Calculated properties

When TiRh2 in Cmmm is calculated with DFT-r2SCAN, the density ρ is 9.868 g/cm³, the average distance from each atom to its closest neighbor is 2.638 Å, the lattice parameter a is 3.848 Å, the b-axis lattice constant is 11.91 Å, the length of lattice vector c is 3.724 Å and the mean bond length between the Ti site and its 12 nearest neighbours is 2.745 Å.
We ran DFT-r2SCAN on rhombohedral Nb2AlC in R-3m and found that its density ρ is 6.298 g/cm³, its average distance from each atom to its closest neighbor is 2.361 Å, its lattice parameter a is 3.116 Å, its length of lattice vector c is 21.15 Å and its mean bond length between the Nb site and its 3 nearest neighbours is 2.174 Å. Experimentally, Nb2AlC (P63/mmc) has a density of 6.34 g/cm³ (polycrystal).
We ran r2SCAN+D3(BJ) on SbTe2 in C2/m and found that its density ρ is 6.128 g/cm³, its average distance from each atom to its closest neighbor is 2.800 Å, its lattice parameter a is 18.01 Å, its b-axis lattice constant is 4.332 Å, its length of lattice vector c is 13.19 Å and its β (conventional cell) is 127.4 °.
When Ga2ScAsS3 in Cm is calculated with DFT-r2SCAN, the density ρ is 3.423 g/cm³, the average distance from each atom to its closest neighbor is 2.308 Å, the lattice parameter a is 13.68 Å, the b-axis lattice constant is 3.879 Å, the length of lattice vector c is 6.573 Å and the β (conventional cell) is 98.67 °.
When Y3CuAl3Sn2 in P-62m is calculated with DFT-r2SCAN, the density ρ is 5.481 g/cm³, the average distance from each atom to its closest neighbor is 2.778 Å, the lattice parameter a is 7.296 Å, the length of lattice vector c is 4.262 Å and the mean bond length between the Cu site and its 9 nearest neighbours is 2.720 Å.
When monoclinic In5BiS2Se2Te5 in Cm is calculated with r2SCAN+D3(BJ), the density ρ is 6.080 g/cm³, the average distance from each atom to its closest neighbor is 2.703 Å, the lattice parameter a is 21.58 Å, the b-axis lattice constant is 4.132 Å, the length of lattice vector c is 10.46 Å and the β (conventional cell) is 105.8 °.
When orthorhombic BiSbSe3 in Pmn21 is calculated with r2SCAN+D3(BJ), the density ρ is 6.697 g/cm³, the average distance from each atom to its closest neighbor is 2.700 Å, the lattice parameter a is 4.051 Å, the b-axis lattice constant is 12.06 Å, the length of lattice vector c is 11.53 Å and the Sb–neighbour distance averaged over the 3 closest atoms is 2.716 Å.
When rhombohedral Ba2SrSi6 in R-3 is calculated with DFT-r2SCAN, the density ρ is 3.935 g/cm³, the average distance from each atom to its closest neighbor is 2.709 Å, the lattice parameter a is 6.978 Å, the length of lattice vector c is 15.94 Å, the Ba–neighbour distance averaged over the 6 closest atoms is 3.278 Å and the Sr–neighbour distance averaged over the 6 closest atoms is 3.239 Å.
When orthorhombic Ti2CuZn in Cmmm is calculated with DFT-r2SCAN, the density ρ is 6.243 g/cm³, the average distance from each atom to its closest neighbor is 2.667 Å and the Cu–neighbour distance averaged over the 8 closest atoms is 2.645 Å.
When rhombohedral Cs2K2ZnBi2 in R-3m is calculated with DFT-HSE06, the density ρ is 3.881 g/cm³, the average distance from each atom to its closest neighbor is 3.246 Å, the lattice parameter a is 6.473 Å, the length of lattice vector c is 29.27 Å and the average distance between each Bi atom and its closest neighbour is 2.577 Å.
When orthorhombic Hf3TaNi2 in Fmm2 is calculated with DFT-r2SCAN, the density ρ is 13.57 g/cm³, the average distance from each atom to its closest neighbor is 2.642 Å, the lattice parameter a is 5.096 Å, the b-axis lattice constant is 9.022 Å, the length of lattice vector c is 8.878 Å and the mean bond length between the Hf site and its 15 nearest neighbours is 3.078 Å.
We ran DFT-r2SCAN on triclinic Li2MgPbSe3S in P1 and found that its density ρ is 4.179 g/cm³, its average distance from each atom to its closest neighbor is 2.487 Å, its lattice parameter a is 5.906 Å, its b-axis lattice constant is 5.959 Å, its length of lattice vector c is 7.152 Å and its mean bond length between the Pb site and its 4 nearest neighbours is 2.612 Å.